EuPdP [P63/mmc], (11-20) surface, 8.2 Å film by r2SCAN => surface energy σ 1.3 J/m²
(110)-oriented B2 RuV surface, 4.2 Å thick film by PET-OMat-S (machine-learned potential) => surface energy σ 2.2 J/m²
(110)-oriented InIr8 surface [I4/mmm, No. 139], 11.6 Å thick film by MACE-MPA-0 (machine-learned potential) => surface energy σ 2.9 J/m²
Zr2Ti2N3 [C2/m], (001) surface, 15.3 Å film by r²SCAN+SOC (remark: doubtful: it includes the strain energy of another functional's geometry) => surface energy σ 2.1 J/m²
Sc3SiN [P4/mbm], (100) surface, 9.1 Å film by PET-OMAD-S (machine-learned potential) => surface energy σ 1.3 J/m²
(110)-oriented NiThSi surface [I41md, No. 109], 5.7 Å thick film by r²SCAN+rVV10 => surface energy σ 1.8 J/m²
(100)-oriented Cr2Zr2HfN5 surface [C2/m, No. 12], 10.4 Å thick film by r2SCAN (remark: doubtful) => surface energy σ 1.7 J/m²
IrB [P-6m2], (11-20) surface, 4.5 Å film by SOGGA => surface energy σ 2.8 J/m²
(010)-oriented B3PAsSb surface [Cm, No. 8], 6.8 Å thick film by PBEsol+D3(BJ) (remark: doubtful: it includes the strain energy of another functional's geometry) => surface energy σ 2.0 J/m²
(010)-oriented AgCoLa2 surface [P21/m, No. 11], 8.9 Å thick film by HSE06 (remark: doubtful: it includes the strain energy of another functional's geometry) => surface energy σ 0.6 J/m²
(100)-oriented NiCo2Ta surface [I-4m2, No. 119], 7.2 Å thick film by SevenNet-0 (machine-learned potential) => surface energy σ 2.1 J/m²
(001)-oriented FeB-type zirconium monogermanide surface, 8.1 Å thick film by PBEsol => surface energy σ 1.6 J/m²